DFT results

Calculations on HfIn2F8 (C2/m) with PBEsol (remark: without LO-TO splitting) yield a highest zone-center phonon frequency of 608 cm-1.

Calculations on Al2Ga6P2Sb5As (Cm) with PET-OMAD-S (machine-learned potential) (remark: without LO-TO splitting) yield a highest zone-center phonon frequency of 344 cm-1.